{"formula": "Ir2TaAl", "sg": "P4/mmm, #123", "xc": "DFT (r2SCAN)", "electric field gradient Vzz at Ir [×10²¹ V/m²]": 3.67, "η of the EFG at Ir": 0.00, "Ir quadrupolar coupling magnitude [MHz]": 72.5, "max. NQR freq. (Ir) [MHz]": 36.2, "electric field gradient Vzz at Ta [×10²¹ V/m²]": -1.71}
{"formula": "LiSr8", "sg": "I4/mmm, #139", "xc": "DFT (r2SCAN)", "total DOS at the Fermi energy [per eV per atom]": 0.74, "Sommerfeld parameter γ from the bare DOS at EF [mJ/(mol K²)]": 15.66}
{"formula": "Zr3CoIr2ZnAl2", "sg": "Amm2, #38", "xc": "DFT (r2SCAN)", "electric field gradient Vzz at Ir [×10²¹ V/m²]": 38.2, "η of the EFG at Ir": 0.14}
{"formula": "LaScGe2O7", "sg": "C2, #5", "xc": "DFT (r2SCAN)", "root-mean-square displacement of germanium atoms along a at 298 K [Å]": 0.066, "RMS atomic displacement (Ge, b axis, 298 K) [Å]": 0.071, "root mean square atomic displacement (Ge, ∥ c, 298 K) [Å]": 0.065, "root-mean-square displacement of oxygen atoms along a at 298 K [Å]": 0.089, "RMS atomic displacement (O, b axis, 298 K) [Å]": 0.091, "root mean square atomic displacement (O, ∥ c, 298 K) [Å]": 0.099}